{"compound": "S₃Sc₅SeSi", "space_group": "Cm", "system": "-1.2% biaxial strain in the (010) plane", "method": "r2SCAN meta-GGA", "maximum first-shell Si–neighbour separation r_max [Å]": 2.669, "ε_zz (z normal to the (010) plane) [%]": 0.364}
{"compound": "barium tin oxide (BaSnO₃)", "space_group": "P2₁/m", "method": "HSE06 hybrid DFT", "average Sn-site bond length (5 nearest neighbors) [Å]": 2.025}
{"compound": "Pb2ZnWO6", "space_group": "Fm-3m", "method": "PBE0@PBE", "calculated E_gap [eV]": 5.0}
{"compound": "CaO₃Sb", "space_group": "R3̄", "method": "DFT (PBEsol)", "θ_D from the mean sound velocity [K]": 468.3}